Within B2GP-PLYP-D3(BJ)//ωB97X-D3(BJ), electron-impact ion-pair formation from gas-phase Mn(OH)(CO)3 yielding Mn(CO)3⁺ and OH⁻ (remark: not checked against measurements) is found to have a thermochemical onset at 0 K of 9.91 eV.
the GaCl2⁺ + I + 2e⁻ channel in electron ionization of gaseous GaCl2I was studied in ωB97M-V//ωB97X-D3(BJ) (remark: not checked against measurements), where its thermochemical onset at 0 K equals 10.94 eV.